According to r²SCAN, SrYGa3O7 (Cmm2) has an effective hole mass parallel to b of 2.4 mₑ, an a-axis hole mass m<sub>h</sub>,a of 4.8 mₑ and a hole effective mass along the c axis of 14 mₑ.
At the r2SCAN+rVV10 level, ordered W<sub>0.5</sub>Mo<sub>0.5</sub>Te<sub>0.5</sub>Se<sub>1.5</sub> (P3m1) shows a hole effective mass m<sub>h</sub>* in the (001) plane of 0.61 mₑ.
According to r2SCAN+rVV10, AlSb<sub>2</sub>Se<sub>2</sub>Cl<sub>4</sub> (P-1) has an effective hole mass m<sub>h</sub> parallel to [01−1] of 0.30 mₑ.
At the r2SCAN+rVV10 level, C<sub>4</sub>H<sub>4</sub>N<sub>4</sub>O<sub>2</sub> (Pccn) shows an a-axis hole mass m<sub>h</sub>,a of 3.0 mₑ, an effective hole mass parallel to b of 13 mₑ and a hole effective mass along the c axis of 28 mₑ.
At the r2SCAN+rVV10 level, CsCuHfSe<sub>2</sub>S (Cmcm) shows an a-axis hole mass m<sub>h</sub>,a of 0.26 mₑ, a hole effective mass along the c axis of 0.85 mₑ and an effective hole mass parallel to b of 12 mₑ.
According to r²SCAN, CrN<sub>2</sub> (P6<sub>3</sub>/mmc) has a hole effective mass m<sub>h</sub>* in the (001) plane of 0.71 mₑ and a hole effective mass along the c axis of 0.66 mₑ.
At the r²SCAN level, CN (Pnnm) shows an effective hole mass parallel to b of 0.39 mₑ, an a-axis hole mass m<sub>h</sub>,a of 0.61 mₑ and a hole effective mass along the c axis of 1.6 mₑ.
According to r²SCAN, RaIrF<sub>6</sub> (R-3m) has a hole effective mass m<sub>h</sub>* in the (001) plane of 14 mₑ and a hole effective mass along the c axis of 15 mₑ.
According to r2SCAN+rVV10, MgPb<sub>2</sub>As<sub>2</sub> (Cmc2<sub>1</sub>) has a hole effective mass along the c axis of 0.21 mₑ, an a-axis hole mass m<sub>h</sub>,a of 0.43 mₑ and an effective hole mass parallel to b of 0.71 mₑ.
At the r2SCAN+rVV10 level, Na3CdIn3Cl8 (R-3m) shows a hole effective mass m<sub>h</sub>* in the (001) plane of 5.0 mₑ and a hole effective mass along the c axis of 0.64 mₑ.
According to r²SCAN, Na<sub>2</sub>ZnInF<sub>8</sub> (P2/m) has an effective hole mass parallel to b of 11 mₑ and an effective mass of holes at 5° to the a-axis of 48 mₑ.
At the r²SCAN level, CuSnAsS<sub>4</sub> (Imma) shows an a-axis hole mass m<sub>h</sub>,a of 0.56 mₑ, an effective hole mass parallel to b of 0.85 mₑ and a hole effective mass along the c axis of 2.5 mₑ.
At the r2SCAN+U level, Ca<sub>2</sub>Fe<sub>2</sub>O<sub>5</sub> (Fmmm) shows an effective hole mass parallel to b of 0.49 mₑ and an a-axis hole mass m<sub>h</sub>,a of 0.53 mₑ.
According to r²SCAN, KBiTeO<sub>6</sub> (P312) has a hole effective mass m<sub>h</sub>* in the (001) plane of 8.7 mₑ and a hole effective mass along the c axis of 23 mₑ.
According to r2SCAN+U, MnV<sub>5</sub>(PO<sub>4</sub>)<sub>6</sub> (P1) has a hole effective mass at 4° from [110] of 18 mₑ and a hole effective mass at 22° from [01−1] of 32 mₑ.
At the r2SCAN+rVV10 level, BaSrMgSbAs (Cmc2<sub>1</sub>) shows an a-axis hole mass m<sub>h</sub>,a of 0.52 mₑ, an effective hole mass parallel to b of 0.66 mₑ and a hole effective mass along the c axis of 1.5 mₑ.